Calculations on Al4Ni3Co2 [I4/mmm] with r2SCAN yield a volume of 11.7 Å³/atom.
Calculations on AlPdBa [P4/nmm] with r2SCAN+rVV10 yield a volume of 27.3 Å³/atom.
Calculations on HfUN2 [R-3m] with r2SCAN yield a volume of 13.1 Å³/atom.
With r2SCAN, we obtain for Na4Pt2B [I4/mmm] a volume of 27.1 Å³/atom.
With r2SCAN+rVV10, we obtain for YBCl [P-3m1] a volume of 18.0 Å³/atom.
With PBE, we obtain for BaLu9 [P-6m2] a volume of 30.9 Å³/atom.
With r2SCAN, we obtain for Rh4La3Si4 [I4/mmm] a volume of 19.8 Å³/atom.
With optB86b-vdW, we obtain for LiSbTeO6 [P312] a volume of 12.9 Å³/atom.